compound; symmetry; case; method; remark; result
PF3⁻ loss from Mo(CO)3(PF3)⁻ to form Mo(CO)3 in the gas phase; -; -; ωB97M-V//ωB97X-D3(BJ); not checked against measurements; dissociation energy at 0 K 3.50 eV
AlMe2Cl adsorbed on bare TaC(100); -; coverage 0.78 per nm², intact; r²SCAN+rVV10; -; "net Bader charge on the adsorbate 0.06 e; work function change on adsorption 0.13 eV"
ordered In0.125Al0.875N; Cm; point defect Ti_In, ordered alloy; DD-RSH-CAM; this method missed its lab check on levels; "zero phonon line (hole capture at charge 0) 3.89 eV; relaxation energy (hole capture at charge 0) 0.92 eV; mean phonon energy (hole capture at charge 0) 89 meV; lower bound on the Huang Rhys factor (hole capture at charge 0) 10.4; classical barrier to nonradiative capture (hole capture at charge 0) 2.38 eV; emission peak if radiative (hole capture at charge 0) 2.96 eV"
self-trapped holes (a peroxide at charge +2) in amorphous In-Ga-Zn oxide (In:Ga:Zn = 1:4:1); -; on atoms within a few Å of an O site at the top of the valence band, originally bonded to Ga at 1.84 Å, Zn at 2.04 Å, Ga at 2.18 Å, In at 2.27 Å, Fermi level at the conduction band minimum, against the perfect film; DD-PBE0; "a learned potential made the glass; not checked against measurements, and a related check on crystals missed; one site in one model; includes a lasting rearrangement of the glass"; formation energy (charge +2) 4.65 eV
(2×2)-O/Ru(0001) (0.25 ML, hcp hollow); -; intact adsorbed H2, 0.99 nm⁻² coverage; r²SCAN on r²SCAN+rVV10 geometries; partly dissociated, with a bond stretched by over 18%; work function with the adsorbate 5.07 eV
otherwise H-covered Si(001)-(2×1) with SB steps (nonrebonded); -; reaction Si3H8(g) → Si2H5* + SiH3* (dissociative adsorption) at two neighbouring atoms of a step's edge (bare Si and bare Si), slab model with a 4.73 nm² lateral cell; RPBE//r²SCAN+rVV10; "r2SCAN+rVV10 missed its lab check on barriers; a spin crossing wasn't calculated"; "activation barrier (from the adsorbed state) 0.65 eV; transition-state energy (relative to the separated reactants) 1.15 eV; reverse barrier 2.50 eV; overall barrier (largest rise from any state to a later one) 1.15 eV"
Si-O bond breaking by H3PO4(aq) plus H3O⁺(aq) in SiO2 modeled as a SiF3-OSi(OH)3 cluster; -; microsolvated by 3 additional H2O, c(preassociated etchant) = 1 mol/L, associative path; LC-ωPBE-D3(BJ)/SMD//B3LYP-D4; "this method missed its lab check; in ωB97M-V/SMD it lies below a neighboring minimum, so is no barrier from that side"; "Gibbs energy of the first transition state relative to the separated reactants (Si-O forms and H transfer, 25 °C) 21.8 kJ/mol; Gibbs energy of the second transition state relative to the separated reactants (Si-O forms, 25 °C) 34.7 kJ/mol"
SiGe (F-43m) with B on 3.7% of the Si sites (8.7×10²⁰ cm⁻³); -; ordered alloy, periodic array of neutral dopants, at the undoped r2SCAN lattice, no spin-orbit coupling; DFT (r2SCAN); not checked against measurements; "band velocity relative to the undoped band's (corrected for the array's band folding, at the Fermi surface) 1; spectral weight kept by the unfolded band (at the Fermi surface) 99 %; share of the band on B (at the Fermi surface) 2.0 %; share of the band on the replaced atom before doping (at the Fermi surface) 1.5 %"
reactant complex of the gas-phase abstraction Ir(EtCp)(cod) + H → Ir(cyclo[C(CH2CH2)CHCHCHCH])(cod) + H2; -; "doublet; cod: 1,5-cyclooctadiene"; ωB97X-D3(BJ); -; "C-H distance (bond that the reaction breaks) 1.10 Å; C-H Mayer bond order (bond that the reaction breaks) 0.97; H-H distance (bond that the reaction forms) 6.53 Å; H-H Mayer bond order (bond that the reaction forms) 0.00"
α-Al2O3; R-3c; P on O's site, charge +1, atom: P with 1 O at 1.84 Å and 4 Al at 2.13 to 2.34 Å, part of the defect; DFT (r2SCAN); -; Bader charge of P (ground state) -0.86 e
Al2Ca; Fd-3m; point defect V_Ca; DFT (r2SCAN); not checked against measurements; "migration volume 6.8 Å³; Vineyard attempt frequency 2.4 THz; magnitude of the saddle's imaginary frequency 2.5 THz"
dissociation of an isolated SiCl2(NiPr2) molecule into SiCl(NiPr2) and Cl⁻ upon capture of a free electron; -; -; B2GP-PLYP-D3(BJ)//ωB97X-D3(BJ); not checked against measurements; thermochemical threshold energy at 0 K -0.80 eV
polar orthorhombic HfO2 (space group 29) with cation-site Ni at 3.12% and compensating O vacancies on 1.56% of the O sublattice; -; 0 GPa, one Hf31NiO63 quasirandom supercell, spatially uniform +P to −P switching, tetragonal pathway; DFT (PBEsol); "not checked against measurements; the tetragonal structure is distorted"; "switching barrier 69.6 meV per formula unit; energy of the reversed state relative to the start, with the dopants left in place 20.4 meV per formula unit; spontaneous polarization (half the charge switched along c) 50.4 μC/cm²"
the gas-phase reaction SiCl3OCH3 → SiHCl3 + HCHO; -; -; optB88-vdW//PBE0-D3(BJ); -; reaction enthalpy at 298 K 185.5 kJ/mol
monoclinic TaS3; P21/m; r2SCAN structure, axes b < a < c; DFT (PBEsol); without dispersion, so weakly bound layers or chains may lie too far apart; mean Fermi velocity 5.41 ×10⁵ m/s
the reaction cyclo[C(CH2CH3)(SiH3)CHCHCHCH]* → (EtCp)* + SiH3* on Si-terminated IrSi(011) (axes b < a < c); -; -; harmonic transition-state theory on RPBE//rev-vdW-DF2; "a much lower path may exist; it probably has a faster way to split; further bonds break past the saddle"; "log10 of the forward rate constant in s⁻¹ (200 °C) 7.7; log10 of the forward rate constant in s⁻¹ (300 °C) 9.0; log10 of the forward rate constant in s⁻¹ (400 °C) 9.8; log10 of the backward rate constant in s⁻¹ (300 °C, per site at unit coverages) -2.3; log10 of the reaction probability per collision from the gas (300 °C) -9.5"
amorphous Si3N4 surface with 4.3 NH2 nm⁻² and 4.3 NH nm⁻²; -; "reaction [C7H5O2]* + MoCl5 → Cl* + [C7H5O2]MoCl4 at a full inhibitor layer of benzoic acid (bound by PhCOOH + NH2* → C7H5O2* + NH3; 4.3 per nm²), less one molecule per cell,, surface cell area 1.16 nm², p = 10 Pa"; transition-state theory on optB88-vdW//r²SCAN+rVV10; "not checked against measurements; its edge-sharing tetrahedra may be unusually reactive; one patch of a glass that a learned potential made; the slab has a lower form; with estimated vibrations"; log10 of the rate constant of the reaction from the adsorbed state in s⁻¹ (400 °C) -4.9
reaction TiCl* + H* → Ti* + HCl* on Si-terminated C54-TiSi2(111); -; -; harmonic transition-state theory on r²SCAN+rVV10//rev-vdW-DF2; the same calculation in rev-vdW-DF2 missed its lab check on barriers; "log10 of the forward rate constant in s⁻¹ (200 °C, per site at unit coverages) -11.0; log10 of the forward rate constant in s⁻¹ (300 °C, per site at unit coverages) -6.8; log10 of the forward rate constant in s⁻¹ (400 °C, per site at unit coverages) -3.9; log10 of the backward rate constant in s⁻¹ (300 °C, per site at unit coverages) 11.6"
zinc blende aluminum arsenide; -; point defect Sn_As; r²SCAN with HSE06 band edges; "such peaks were too low in GaN; this method missed its lab check on levels"; emission peak if radiative (electron capture at charge 0) 0.88 eV
reaction Al(N(CH3)2)2(Cp)* → Al(N(CH3)2)2* + (Cp)* on Al-terminated Al3Ta(110); -; -; r²SCAN+rVV10//rev-vdW-DF2; "the same calculation in rev-vdW-DF2 missed its lab check; the barrier may be too low, as DFT didn't follow the whole path"; "activation barrier from the adsorbed reactant 1.22 eV; energy of the transition state relative to the gas-phase reactant -2.01 eV"
amorphous In-Ga oxide (In:Ga = 1:5); -; "O atom (bonded to 1 In and 2 Ga; to 2 In and 2 Ga without the defect; 2.40 Å from the defect) at an O vacancy holding two H (charge +2; as one H on metal and a hydroxyl; the missing O was bonded to 1 In and 3 Ga; nearest metals Ga at 1.9 Å, Ga at 2.2 Å, Ga at 2.3 Å, In at 2.5 Å and Ga at 3.6 Å)"; LAK on r²SCAN geometries; "such values missed their lab check; a learned potential made the glass; the sign means little, as η is near 1"; quadrupole coupling C_Q of ¹⁷O -3.03 MHz
IrAl; Pm-3m; freestanding 0.98-nm-diameter nanowire oriented along the [110] direction, wire stoichiometry Al12Ir12, 24 atoms in the 1D unit cell; DFT (r2SCAN); -; "mean change in bond length on relaxing from the ideal cut -1.4 %; largest distance between nuclei across the wire 8.9 Å"
gaseous Ta(OH)4; -; name: tetrahydroxotantalum; PBE0-D3(BJ)//ωB97X-D3(BJ); not checked against measurements; "vertical ionization energy 6.88 eV; adiabatic ionization energy 5.18 eV; adiabatic electron affinity 0.55 eV; anion vertical detachment energy 1.24 eV"
the reaction AlHCl* → AlH* + Cl* on Rh(111); -; -; harmonic transition-state theory on r²SCAN+rVV10//rev-vdW-DF2; "the same calculation in rev-vdW-DF2 missed its lab check on barriers; the barrier may be far too high, as the path may not begin at the reactant's lowest pose; the slab's lower magnetic state isn't used"; log10 of the backward rate constant in s⁻¹ (300 °C, per site at unit coverages) 9.6
NH2* → NH* + H* over Ir(111) with a NH precoverage of 7.8 per nm²; -; slab area 1.03 × 10⁻¹⁴ cm² per cell; rev-vdW-DF2; "the barrier may be far too high, as the path may not begin at the reactant's lowest pose; the layer rearranges into a higher form than its reference, and a lower one may exist; the barrier may be too low, as DFT didn't follow the whole path"; "N-H distance in the transition state (breaking bond) 1.58 Å; magnitude of the transition state's imaginary frequency (rigid slab) 611 cm-1; net Bader charge on the adsorbate in the transition state -0.45 e; zero-point correction to the forward barrier -0.16 eV"
amorphous indium gallium oxide with an atomic In:Ga ratio of 1:1; -; "Ga atom (bonded to 5 O; 2.57 Å from the defect) at an O vacancy (charge +2; the missing O was bonded to 1 In and 2 Ga; nearest metals Ga at 2.3 Å, Ga at 2.3 Å, Ga at 2.6 Å, Ga at 2.8 Å and In at 3.1 Å)"; HSE06 on r²SCAN geometries; "such values missed their lab check; a learned potential made the glass"; quadrupole coupling C_Q of ⁷¹Ga -24.2 MHz
nitrogen substituting for oxygen in amorphous indium gallium oxide with In:Ga = 3:1; -; oxygen position formerly bound to gallium (1.93 Å) and indium (2.14, 2.16, 2.27 Å), electron chemical potential at the CBM, atomic references ½N2 and ½O2; HISS; "a learned potential made the glass; not checked against measurements, and a related check on crystals missed; a single hole may be bound too weakly; one site in one model"; formation energy (charge 0) 4.89 eV
wurtzite AlN with O on 6.25% of the anion sites and compensating vacancies on 2.08% of the cation sites; -; (0001) film at +1% biaxial strain, Al47N45O3 cell, single domain; r²SCAN+rVV10; not checked against measurements; "piezoelectric constant e33 1.67 C/m²; piezoelectric constant e31 -0.60 C/m²; piezoelectric constant e15 -0.26 C/m²; piezoelectric constant e31,f of a clamped film -1.12 C/m²"
substitutional S on the W sublattice at the (211) twin boundary in C11b WSi2; -; replacing the most tightly squeezed tungsten atom, one solute atom for every 0.85 nm²; DFT (r2SCAN); not checked against measurements; segregation energy from a substitutional site in bulk WSi2 (negative if bound) -0.78 eV
gaseous LaCp⁻; -; doublet, anion of: (cyclopentadienyl)lanthanum; r²SCAN-D4//ωB97X-D3(BJ); -; electronic energy of the quartet relative to the doublet 0.30 eV
gas-phase reaction SiH2Me2 + NH3 → SiHMe2(NH2) + H2; -; -; CCSD(T)//PBE0-D3(BJ); -; reaction enthalpy at 298 K -43.6 kJ/mol
Al3Y; P63/mmc; 0.2 at.% excess Al; RPBE + transition-state theory with r²SCAN vibrations; "the same calculation in r2SCAN missed its lab check on diffusion in compounds; a lower path may exist"; "Arrhenius activation energy at 300 °C of the net-transport (not tracer) diffusivity of Al (in the basal plane) 2.79 eV; log10 of the net-transport (not tracer) diffusivity of Al in cm²/s at 100 °C (in the basal plane) -37.5; log10 of the net-transport (not tracer) diffusivity of Al in cm²/s at 300 °C (in the basal plane) -24.3; log10 of the net-transport (not tracer) diffusivity of Al in cm²/s at 400 °C (in the basal plane) -20.7"